{"compound": "Sc2SBr2", "space_group": "P3m1", "system": "element: S, hole: whole", "method": "r²SCAN", "energy separation from the first inflection point to the first maximum [eV]": 1.6}